Relaxed structures from a DFT study of these cases:
- the reaction La* + Cl* + HNMe2(g) → La(NMe2)* + HCl(g) at a top La atom (originally bonded to 8 Cl) on LaCl3(10-10)
- the reaction La(NMe2)* + 2 Cl* → La vacancy + LaCl2(NMe2)(g) at a top La atom (originally bonded to 8 Cl) on LaCl3(10-10)
- the reaction La* + 3 Cl* → La vacancy + LaCl3(g) at a top La atom (originally bonded to 8 Cl) on LaCl3(10-10)
- the reaction La* + 3 Cl* + HNMe2(g) → La vacancy + LaCl2(NMe2)(g) + HCl(g) at a top La atom (originally bonded to 8 Cl) on LaCl3(10-10)
- the etch reaction LaCl3(s) + HNMe2(g) → LaCl2(NMe2)(g) + HCl(g) of bulk LaCl3 (P63/m)
- a top La atom (originally bonded to 8 Cl) carrying 1 NMe2 (the surface has 1 Cl fewer) on LaCl3(10-10)

They can include metastable forms and reference structures, such as a clean host or a free molecule. Learned potentials proposed many of the starting structures, and made any amorphous part.

A slab (C2Cl71H6La24N), relaxed in r2SCAN+rVV10 with the first 24 atoms held:
104
Lattice="14.9225 0 0 7.4612 13.1115 0 0 0 32.5" pbc="T T F"
Cl 4.605 1.092 6.001
Cl 12.065 1.092 6
Cl 4.604 5.463 6
Cl 12.065 5.463 6
Cl 12.065 9.834 6
Cl 19.526 9.833 6.001
Cl 1.692 1.092 7.381
Cl 9.152 1.092 7.381
Cl 9.153 5.463 7.381
Cl 16.614 5.463 7.381
Cl 9.153 9.833 7.381
Cl 16.614 9.833 7.381
La 3.735 3.277 7.649
La 11.196 3.277 7.649
La 11.196 7.648 7.649
La 18.657 7.647 7.649
La 11.196 12.018 7.649
La 18.657 12.018 7.649
Cl 6.613 3.278 7.957
Cl 14.074 3.277 7.956
Cl 6.613 7.648 7.957
Cl 14.074 7.648 7.956
Cl 14.074 12.018 7.957
Cl 21.535 12.018 7.956
Cl 4.497 1.094 9.486
Cl 11.958 1.092 9.484
Cl 4.498 5.463 9.484
Cl 11.96 5.462 9.484
Cl 11.959 9.831 9.485
Cl 19.42 9.833 9.485
La 7.427 1.096 9.767
La 14.889 1.095 9.768
La 7.428 5.465 9.774
La 14.89 5.46 9.774
La 7.428 9.83 9.768
La 14.889 9.829 9.767
Cl 1.936 3.279 9.968
Cl 9.396 3.279 9.971
Cl 9.397 7.646 9.968
Cl 16.857 7.646 9.971
Cl 9.396 12.019 9.97
Cl 16.853 12.018 9.969
Cl 6.289 3.283 11.388
Cl 13.747 3.274 11.389
Cl 13.75 7.642 11.389
Cl 6.287 7.651 11.39
Cl 13.734 12.018 11.377
Cl 21.21 12.018 11.379
Cl 1.183 1.106 12.466
Cl 8.632 1.089 12.467
Cl 8.632 5.47 12.479
Cl 16.094 5.456 12.479
Cl 8.644 9.819 12.465
Cl 16.093 9.837 12.467
Cl 5.52 1.105 13.88
Cl 12.988 1.081 13.909
Cl 12.983 5.45 13.901
Cl 5.522 5.475 13.901
Cl 12.981 9.82 13.881
Cl 20.451 9.844 13.909
La 7.518 12.019 14.047
La 7.502 3.289 14.088
La 14.941 3.271 14.104
La 14.963 7.636 14.089
La 7.48 7.654 14.104
La 14.93 12.018 14.055
Cl 2.958 3.298 14.386
Cl 10.416 3.259 14.411
Cl 10.419 7.627 14.387
Cl 17.877 7.665 14.411
Cl 10.44 12.019 14.368
Cl 17.857 12.018 14.411
Cl 0.865 1.092 15.897
Cl 8.299 1.101 15.883
Cl 8.305 5.458 15.921
Cl 15.766 5.466 15.921
Cl 8.325 9.834 15.897
Cl 15.76 9.825 15.885
La 3.726 1.11 16.2
La 11.181 5.423 16.22
La 3.72 5.501 16.22
La 11.187 9.815 16.2
La 11.192 0.989 16.295
La 18.654 9.933 16.295
Cl 20.776 12.02 16.424
Cl 5.765 3.286 16.476
Cl 13.229 3.259 16.506
Cl 13.226 7.638 16.476
Cl 5.769 7.666 16.507
Cl 13.234 12.018 16.468
H 15.993 12.024 17.351
N 18.092 12.011 17.721
Cl 10.316 3.222 17.908
Cl 2.861 3.29 17.865
Cl 10.323 7.634 17.866
Cl 17.778 7.698 17.908
Cl 10.33 12.018 17.853
C 16.692 12.022 18.18
H 16.464 11.145 18.803
H 19.97 11.984 18.755
H 16.476 12.908 18.797
C 18.9 12.004 18.956
H 18.657 11.137 19.591
H 18.691 12.888 19.58

A slab (C2Cl71H6La24N), relaxed in r2SCAN+rVV10 with the first 24 atoms held:
104
Lattice="14.9225 0 0 7.4612 13.1115 0 0 0 32.5" pbc="T T F"
Cl 4.605 1.092 6.001
Cl 12.065 1.092 6
Cl 4.604 5.463 6
Cl 12.065 5.463 6
Cl 12.065 9.834 6
Cl 19.526 9.833 6.001
Cl 1.692 1.092 7.381
Cl 9.152 1.092 7.381
Cl 9.153 5.463 7.381
Cl 16.614 5.463 7.381
Cl 9.153 9.833 7.381
Cl 16.614 9.833 7.381
La 3.735 3.277 7.649
La 11.196 3.277 7.649
La 11.196 7.648 7.649
La 18.657 7.647 7.649
La 11.196 12.018 7.649
La 18.657 12.018 7.649
Cl 6.613 3.278 7.957
Cl 14.074 3.277 7.956
Cl 6.613 7.648 7.957
Cl 14.074 7.648 7.956
Cl 14.074 12.018 7.957
Cl 21.535 12.018 7.956
Cl 4.497 1.094 9.485
Cl 11.958 1.092 9.484
Cl 4.499 5.463 9.484
Cl 11.96 5.462 9.485
Cl 11.959 9.831 9.485
Cl 19.419 9.833 9.485
La 7.428 1.096 9.766
La 14.889 1.097 9.768
La 7.429 5.464 9.773
La 14.889 5.46 9.776
La 7.428 9.831 9.767
La 14.889 9.829 9.767
Cl 1.935 3.28 9.969
Cl 9.397 3.279 9.97
Cl 9.397 7.646 9.967
Cl 16.857 7.645 9.972
Cl 9.396 12.02 9.97
Cl 16.853 12.018 9.968
Cl 6.29 3.283 11.387
Cl 13.746 3.273 11.392
Cl 6.288 7.649 11.386
Cl 13.75 7.643 11.389
Cl 13.735 12.018 11.376
Cl 21.209 12.021 11.378
Cl 1.179 1.107 12.469
Cl 8.633 1.09 12.463
Cl 8.637 5.467 12.476
Cl 16.091 5.454 12.481
Cl 8.648 9.821 12.461
Cl 16.093 9.836 12.468
Cl 5.52 1.106 13.878
Cl 12.986 1.081 13.927
Cl 5.523 5.475 13.899
Cl 12.984 5.45 13.903
Cl 12.985 9.822 13.881
Cl 20.454 9.84 13.896
La 7.519 12.016 14.044
La 7.505 3.289 14.087
La 14.937 3.27 14.113
La 14.964 7.637 14.09
La 7.483 7.654 14.099
La 14.932 12.021 14.053
Cl 2.955 3.299 14.388
Cl 10.418 3.253 14.417
Cl 10.423 7.629 14.382
Cl 17.876 7.667 14.408
Cl 10.441 12.02 14.367
Cl 17.86 12.019 14.405
Cl 0.863 1.089 15.901
Cl 8.295 1.093 15.878
Cl 8.303 5.464 15.916
Cl 15.768 5.469 15.922
Cl 8.33 9.831 15.892
Cl 15.764 9.834 15.895
La 3.726 1.111 16.199
La 11.18 5.427 16.219
La 3.722 5.503 16.218
La 11.189 9.816 16.199
La 11.189 0.988 16.318
La 18.654 9.94 16.285
Cl 20.782 11.996 16.419
Cl 5.766 3.287 16.475
Cl 13.23 3.267 16.52
Cl 13.228 7.642 16.477
Cl 5.769 7.672 16.497
Cl 13.235 12.02 16.467
H 16.002 11.907 17.434
N 18.109 12.013 17.725
Cl 10.295 3.248 17.902
Cl 2.863 3.294 17.865
Cl 10.323 7.639 17.865
Cl 17.781 7.707 17.901
Cl 10.333 12.019 17.854
C 16.722 12.15 18.209
H 9.039 0.061 18.553
H 11.723 0.442 18.817
H 19.956 11.971 18.813
C 18.979 12.448 18.819
H 16.536 11.484 19.062
H 18.514 12.28 19.795

A slab (C2Cl71H6La24N), relaxed in r2SCAN+rVV10 with the first 24 atoms held:
104
Lattice="14.9225 0 0 7.4612 13.1115 0 0 0 32.5" pbc="T T F"
Cl 4.605 1.092 6.001
Cl 12.065 1.092 6
Cl 4.604 5.463 6
Cl 12.065 5.463 6
Cl 12.065 9.834 6
Cl 19.526 9.833 6.001
Cl 1.692 1.092 7.381
Cl 9.152 1.092 7.381
Cl 9.153 5.463 7.381
Cl 16.614 5.463 7.381
Cl 9.153 9.833 7.381
Cl 16.614 9.833 7.381
La 3.735 3.277 7.649
La 11.196 3.277 7.649
La 11.196 7.648 7.649
La 18.657 7.647 7.649
La 11.196 12.018 7.649
La 18.657 12.018 7.649
Cl 6.613 3.278 7.957
Cl 14.074 3.277 7.956
Cl 6.613 7.648 7.957
Cl 14.074 7.648 7.956
Cl 14.074 12.018 7.957
Cl 21.535 12.018 7.956
Cl 4.497 1.094 9.485
Cl 11.958 1.092 9.484
Cl 4.499 5.463 9.484
Cl 11.96 5.462 9.485
Cl 11.959 9.831 9.485
Cl 19.419 9.833 9.485
La 7.428 1.096 9.766
La 14.889 1.097 9.768
La 7.429 5.464 9.773
La 14.889 5.46 9.776
La 7.428 9.831 9.767
La 14.889 9.829 9.767
Cl 1.935 3.28 9.969
Cl 9.397 3.279 9.97
Cl 9.397 7.646 9.967
Cl 16.857 7.645 9.972
Cl 9.396 12.02 9.97
Cl 16.853 12.018 9.968
Cl 6.289 3.283 11.387
Cl 13.746 3.272 11.393
Cl 6.288 7.649 11.386
Cl 13.75 7.643 11.389
Cl 13.735 12.018 11.376
Cl 21.209 12.022 11.378
Cl 1.179 1.108 12.469
Cl 8.633 1.09 12.463
Cl 8.636 5.468 12.477
Cl 16.09 5.454 12.482
Cl 8.647 9.821 12.461
Cl 16.093 9.836 12.469
Cl 5.519 1.106 13.878
Cl 12.985 1.081 13.929
Cl 5.522 5.475 13.899
Cl 12.984 5.45 13.903
Cl 12.986 9.822 13.882
Cl 20.453 9.84 13.896
La 7.519 12.016 14.044
La 7.504 3.289 14.087
La 14.936 3.27 14.113
La 14.963 7.637 14.09
La 7.483 7.654 14.098
La 14.933 12.021 14.053
Cl 2.954 3.298 14.388
Cl 10.417 3.253 14.418
Cl 10.422 7.629 14.383
Cl 17.875 7.667 14.408
Cl 10.441 12.02 14.367
Cl 17.86 12.019 14.407
Cl 0.863 1.089 15.902
Cl 8.294 1.094 15.877
Cl 8.302 5.464 15.915
Cl 15.766 5.469 15.923
Cl 8.329 9.831 15.892
Cl 15.764 9.835 15.896
La 3.725 1.111 16.198
La 11.179 5.426 16.22
La 3.72 5.503 16.218
La 11.189 9.817 16.199
La 11.187 0.988 16.321
La 18.654 9.938 16.283
Cl 20.781 11.994 16.419
Cl 5.766 3.287 16.475
Cl 13.229 3.267 16.521
Cl 13.228 7.643 16.477
Cl 5.767 7.672 16.498
Cl 13.235 12.02 16.467
H 16.004 11.908 17.432
N 18.11 12.015 17.726
Cl 10.295 3.249 17.904
Cl 2.863 3.293 17.866
Cl 10.323 7.638 17.865
Cl 17.782 7.705 17.901
Cl 10.332 12.018 17.854
C 16.722 12.153 18.208
H 9.039 0.066 18.549
H 11.694 0.447 18.841
H 19.963 11.991 18.804
C 18.976 12.449 18.824
H 16.535 11.49 19.062
H 18.519 12.253 19.799

A molecule (C2Cl2H6LaN), relaxed in r2SCAN+rVV10:
12
C2Cl2H6LaN
La -1.816 -0.209 1.074
Cl -3.9 -0.552 -0.487
Cl -1.793 1.247 3.261
N 0.084 -0.14 -0.027
C 1.286 0.351 0.618
C 0.284 -0.473 -1.422
H 1.083 0.61 1.664
H 1.674 1.256 0.13
H 2.091 -0.397 0.612
H -0.653 -0.817 -1.871
H 1.029 -1.27 -1.549
H 0.63 0.393 -2.003

A molecule (C2Cl2H6LaN), relaxed in r2SCAN+rVV10:
12
C2Cl2H6LaN
La -0.536 -1.97 -0.555
Cl 0.948 -2.959 -2.483
Cl -3.099 -2.431 -0.208
N 0.099 0.025 0.114
C -0.768 0.851 0.929
C 1.341 0.68 -0.239
H -1.041 1.787 0.422
H -0.3 1.12 1.886
H -1.701 0.321 1.156
H 1.169 1.609 -0.801
H 1.955 0.025 -0.867
H 1.933 0.94 0.649
